Computed values

GGA-PBEsol predicts that NiPtGe2 in No. 99 (remark: doubtful: the average over energy may be far from the value at the Fermi level itself, and can even change the other way) has a DOS near E_F (about ±0.4 eV) of 0.268 states/eV per atom. GFN1-xTB (tight binding) gives Si3C in No. 160 (remark: doubtful: it relaxed to a cell whose proportions differ from the given one's by over 8%) a DOS near E_F (about ±0.4 eV) of 0.123 states/eV per atom. PBE+D4 predicts that Ag2Li in No. 164 has a DOS near E_F (about ±0.4 eV) of 0.276 states/eV per atom. GGA-PBE gives N_O (4-fold site) in SnRuSr2O6 in No. 87 (16.7% N doping) (remark: not the ground state) a DOS near E_F (about ±0.4 eV) of 0.268 states/eV per atom, a spin polarisation in the vicinity of the Fermi level of 9.55 %, a net spin magnetisation per cell of 2.817 Bohr magnetons and a largest atomic spin magnetic moment of 1.634 Bohr magnetons. GGA-PBE predicts that Ga2B2Sb3P in No. 42 has a DOS near E_F (about ±0.4 eV) of 0.079 states/eV per atom and an energy relative to the composition-weighted average of GaBP2 and GaBSb2 in their P-4m2 forms of 32.77 meV per atom. GGA-PBE gives B_C (site 2 of 3) in Ti3NbC4 in No. 47 (25% B doping) a DOS near E_F (about ±0.4 eV) of 0.185 states/eV per atom. AM05 gives Sn2Cu12SiGe in No. 42 a DOS near E_F (about ±0.4 eV) of 0.244 states/eV per atom and an energy relative to the composition-weighted average of Cu6SnGe and Cu6SnSi in their Pmm2 forms of 0.631 meV per atom. r²SCAN gives Sb_P in FeLiP in No. 129 (25% Sb doping) a DOS near E_F (about ±0.4 eV) of 0.492 states/eV per atom. optB88-vdW predicts that TaScSe2Te2 in No. 156 has a DOS near E_F (about ±0.4 eV) of 0.553 states/eV per atom. GGA-PBE predicts that Zn_Ni in Ni2Pd in No. 139 (1-in-18 replacement) has a DOS near E_F (about ±0.4 eV) of 1.431 states/eV per atom, a spin polarisation in the vicinity of the Fermi level of -60.94 %, a net spin magnetisation per cell of 13.32 Bohr magnetons and a largest atomic spin magnetic moment of 0.740 Bohr magnetons. GGA-PBEsol gives P substituting for N (next to 1 Hf and 5 Ti) in TiHfCN in P4mm (1 in 8) a DOS near E_F (about ±0.4 eV) of 0.264 states/eV per atom. WC predicts that Cu2IrOsO6 in R-3 has a DOS near E_F (about ±0.4 eV) of 0.680 states/eV per atom. rev-vdW-DF2 gives orthorhombic PdS2 in Pbca a DOS near E_F (about ±0.4 eV) of 0.161 states/eV per atom. LDA (VWN) gives Bi3SrBaSb3 in No. 115 a DOS near E_F (about ±0.4 eV) of 0.580 states/eV per atom. r²SCAN predicts that PtIrMn2 in No. 12 (remark: not the ground state) has a DOS near E_F (about ±0.4 eV) of 0.839 states/eV per atom, a spin polarisation in the vicinity of the Fermi level of 33.16 % and a largest atomic spin magnetic moment of 3.421 Bohr magnetons. DFT-LDA predicts that Sn_As in Y2AsBr3 in No. 123 (1-in-4 replacement) has a DOS near E_F (about ±0.4 eV) of 0.195 states/eV per atom. GGA-PBEsol gives a neutral W-on-Al antisite in W2AlN in P63/mmc (32-atom cell) a DOS near E_F (about ±0.4 eV) of 0.613 states/eV per atom. GGA-PBE gives jacutingaite (HgPt2Se3) a DOS near E_F (about ±0.4 eV) of 0.184 states/eV per atom. AM05 gives Zr substituting for Y in MgYAg in P31m (1 in 9) a DOS near E_F (about ±0.4 eV) of 0.871 states/eV per atom. GFN1-xTB (tight binding) predicts that Ga_Ge (next to 3 Ge and 1 Si) in ordered Ge2.5Si0.5C in No. 156 (1-in-20 replacement) has a DOS near E_F (about ±0.4 eV) of 0.132 states/eV per atom. PBE+D3(BJ) gives Sn2Cu3Ag3 in No. 25 a DOS near E_F (about ±0.4 eV) of 0.263 states/eV per atom. r²SCAN predicts that Sb substituting for Ge in Ti3C2Ge in P63/mmc (1 in 8) has a DOS near E_F (about ±0.4 eV) of 0.313 states/eV per atom. r²SCAN predicts that Sn_Si in TiHfGe2Si2 in No. 22 (25% Sn doping) has a DOS near E_F (about ±0.4 eV) of 0.326 states/eV per atom. MS2 predicts that v_Nb^{0} (site 1 of 2) in NbSiC2 in No. 156 (32-atom supercell) has a DOS near E_F (about ±0.4 eV) of 0.231 states/eV per atom. PBE+D3(BJ) gives WNbS2Te2 in No. 156 (remark: doubtful) a DOS near E_F (about ±0.4 eV) of 0.465 states/eV per atom. r2SCAN+rVV10 predicts that ReWMoO9 in P3m1 has a DOS near E_F (about ±0.4 eV) of 0.140 states/eV per atom. GGA-PBE predicts that Nb_i^{0} in NbSi3C4 in No. 156 (32-atom supercell) has a DOS near E_F (about ±0.4 eV) of 0.215 states/eV per atom. GGA-PBEsol gives C_N (site 2 of 3) in B4N3P in No. 8 (1-in-15 replacement) a DOS near E_F (about ±0.4 eV) of 0.092 states/eV per atom. GGA-PBE gives ThCr2Si2-type Rh2BaAs2 in No. 139 a DOS near E_F (about ±0.4 eV) of 0.680 states/eV per atom. r²SCAN gives Zn_Co (7-fold site) in Co9S8 in No. 139 (1-in-18 replacement) a DOS near E_F (about ±0.4 eV) of 0.495 states/eV per atom. GGA-PBEsol gives Hg in No. 191 a DOS near E_F (about ±0.4 eV) of 0.259 states/eV per atom. GGA-PBEsol gives SiSn in P3m1 a DOS near E_F (about ±0.4 eV) of 0.122 states/eV per atom.